{"compound": "Zn2SeS", "space_group": "P3m1", "method": "r²SCAN+rVV10", "theoretical dE_g/d ln V [eV]": -3.92, "pressure coefficient of the energy gap (dE_g/dp) [meV per GPa]": 53.3, "theoretical dE_g^dir/d ln V [eV]": -3.92}
{"compound": "LiCa3SbO6", "space_group": "R-3c", "method": "r2SCAN", "theoretical dE_g/d ln V [eV]": -6.52, "pressure coefficient of the energy gap (dE_g/dp) [meV per GPa]": 65.6, "theoretical dE_g^dir/d ln V [eV]": -6.87}